{"formula": "monoclinic Rb5Ce2F12", "sg": "C2/m", "xc": "r²SCAN+U", "electron occupation of the 2p subshell per fluorine atom": 5.6, "DOS-weighted average of E − EF over occupied F 2p states [eV]": -4.16}
{"formula": "CsEu(CO3)2", "sg": "C2/c", "xc": "DFT (r2SCAN)", "electron occupation of the 5p subshell per cesium atom": 5.9, "Cs 5p-band center vs. VBM (occupied states) [eV]": -6.41, "electron occupation of the 5d subshell per europium atom": 1.1, "Eu 5d-band center vs. VBM (occupied states) [eV]": -4.32, "electron occupation of the 4f subshell per europium atom": 6.2, "Eu 4f-band center vs. VBM (occupied states) [eV]": -0.98}
{"formula": "tetragonal Mn2FeSi", "sg": "I4/mmm", "xc": "DFT (r2SCAN)", "electron occupation of the 3d subshell per manganese atom": 5.7, "DOS-weighted average of E − EF over occupied Mn 3d states [eV]": -3.02, "electron occupation of the 3d subshell per iron atom": 7.1, "DOS-weighted average of E − EF over occupied Fe 3d states [eV]": -2.03, "electron occupation of the 3p subshell per silicon atom": 3.3, "DOS-weighted average of E − EF over occupied Si 3p states [eV]": -4.42}
{"formula": "SrPtSi", "sg": "P213", "xc": "DFT (r2SCAN)", "electron occupation of the 5d subshell per platinum atom": 9.1, "DOS-weighted average of E − EF over occupied Pt 5d states [eV]": -3.89, "electron occupation of the 3p subshell per silicon atom": 3.3, "DOS-weighted average of E − EF over occupied Si 3p states [eV]": -3.07}
{"formula": "CaMg3Pd2", "sg": "P6/mmm", "xc": "DFT (r2SCAN)", "electron occupation of the 4d subshell per palladium atom": 9.7, "DOS-weighted average of E − EF over occupied Pd 4d states [eV]": -3.10}
{"formula": "orthorhombic NiIrCuGa", "sg": "Pmmm", "xc": "DFT (r2SCAN)", "electron occupation of the 3d subshell per nickel atom": 8.9, "DOS-weighted average of E − EF over occupied Ni 3d states [eV]": -1.45, "electron occupation of the 5d subshell per iridium atom": 8.2, "DOS-weighted average of E − EF over occupied Ir 5d states [eV]": -2.88, "electron occupation of the 3d subshell per copper atom": 9.7, "DOS-weighted average of E − EF over occupied Cu 3d states [eV]": -3.02}
{"formula": "monoclinic La4Ag3Au", "sg": "Pm", "xc": "DFT (r2SCAN)", "electron occupation of the 5d subshell per gold atom": 9.5, "DOS-weighted average of E − EF over occupied Au 5d states [eV]": -5.01}
{"formula": "Gd3Mg2Au3Al", "sg": "Amm2", "xc": "DFT (r2SCAN)", "electron occupation of the 5d subshell per gadolinium atom": 2.3, "DOS-weighted average of E − EF over occupied Gd 5d states [eV]": -2.24, "electron occupation of the 4f subshell per gadolinium atom": 7.0, "DOS-weighted average of E − EF over occupied Gd 4f states [eV]": -5.63, "electron occupation of the 5d subshell per gold atom": 9.6, "DOS-weighted average of E − EF over occupied Au 5d states [eV]": -5.23}
{"formula": "trigonal Mg7Ag2Ga", "sg": "P3m1", "xc": "DFT (r2SCAN)", "electron occupation of the 4d subshell per silver atom": 9.9, "DOS-weighted average of E − EF over occupied Ag 4d states [eV]": -5.44, "electron occupation of the 4s subshell per gallium atom": 1.7, "DOS-weighted average of E − EF over occupied Ga 4s states [eV]": -6.44, "electron occupation of the 4p subshell per gallium atom": 3.9, "DOS-weighted average of E − EF over occupied Ga 4p states [eV]": -2.35}
{"formula": "monoclinic Ba2CuFe2F14", "sg": "C2/c", "xc": "r²SCAN+U", "electron occupation of the 5p subshell per barium atom": 6.0, "Ba 5p-band center vs. VBM (occupied states) [eV]": -9.56, "electron occupation of the 3d subshell per copper atom": 8.7, "Cu 3d-band center vs. VBM (occupied states) [eV]": -5.12, "electron occupation of the 3d subshell per iron atom": 5.5, "Fe 3d-band center vs. VBM (occupied states) [eV]": -5.74}
{"formula": "monoclinic Tl3HSe2O8", "sg": "C2/m", "xc": "DFT (r2SCAN)", "electron occupation of the 4p subshell per selenium atom": 1.5, "Se 4p-band center vs. VBM (occupied states) [eV]": -5.46, "electron occupation of the 2p subshell per oxygen atom": 4.8, "O 2p-band center vs. VBM (occupied states) [eV]": -2.46}
{"formula": "monoclinic NaBa2Ni3O6", "sg": "C2/m", "xc": "r²SCAN+U", "electron occupation of the 5p subshell per barium atom": 5.9, "Ba 5p-band center vs. VBM (occupied states) [eV]": -11.40, "electron occupation of the 3d subshell per nickel atom": 8.3, "Ni 3d-band center vs. VBM (occupied states) [eV]": -2.50, "electron occupation of the 2p subshell per oxygen atom": 5.1, "O 2p-band center vs. VBM (occupied states) [eV]": -2.95}
{"formula": "tetragonal LaRh2SnSb", "sg": "P4/nmm", "xc": "DFT (r2SCAN)", "electron occupation of the 5p subshell per antimony atom": 3.3, "DOS-weighted average of E − EF over occupied Sb 5p states [eV]": -3.82}
{"formula": "monoclinic Cs3KCd2Sn2", "sg": "Pm", "xc": "DFT (r2SCAN)", "electron occupation of the 5s subshell per tin atom": 1.7, "Sn 5s-band center vs. VBM (occupied states) [eV]": -6.19, "electron occupation of the 5p subshell per tin atom": 3.9, "Sn 5p-band center vs. VBM (occupied states) [eV]": -0.90}
{"formula": "Na3CaMg3AlF14", "sg": "R-3m", "xc": "DFT (r2SCAN)", "electron occupation of the 3p subshell per aluminum atom": 0.5, "Al 3p-band center vs. VBM (occupied states) [eV]": -3.02, "electron occupation of the 2p subshell per fluorine atom": 5.8, "F 2p-band center vs. VBM (occupied states) [eV]": -1.32}
{"formula": "monoclinic K2Sb4O11", "sg": "C2/m", "xc": "DFT (r2SCAN)", "electron occupation of the 3p subshell per potassium atom": 6.0, "K 3p-band center vs. VBM (occupied states) [eV]": -11.43, "electron occupation of the 5s subshell per antimony atom": 0.7, "Sb 5s-band center vs. VBM (occupied states) [eV]": -7.83, "electron occupation of the 5p subshell per antimony atom": 1.1, "Sb 5p-band center vs. VBM (occupied states) [eV]": -4.28}